Calculated properties

| Formula | Space group | System | Functional | Remark | Result |
|---|---|---|---|---|---|
| luzonite Ga3AlAs4 | P-43m | interstitial W, an ordered alloy | HSE | a lower state may be missing; this method missed its lab check on levels | 0–0 transition energy for hole capture starting from charge state 0 0.95 eV; relaxation energy for hole capture in charge state 0 0.14 eV; avg. phonon energy (h⁺ capture at q = 0) 28 meV; lower limit of the Huang-Rhys parameter for hole capture at q = 0 5.2; classical barrier for nonradiative hole capture in charge state 0 1.14 eV; Eem (radiative h⁺ capture, initial charge 0) 0.81 eV |
| Ga3AlP4 | P-43m | Pt on Al's site, an ordered alloy | r2SCAN with HSE06 band edges | a lower state may be missing; a charge may not be stable | ZPL energy for electron capture by the 0 charge state 1.30 eV; lattice relaxation energy for electron capture by the 0 charge state 0.19 eV; mean phonon energy ħω for electron capture at q = 0 28 meV; lower bound on the Huang–Rhys factor S for electron capture in charge state 0 7.0; classical barrier for nonradiative electron capture in the 0 charge state 1.58 eV; emission bandwidth at room temperature for electron capture by a center of charge 0 0.25 eV |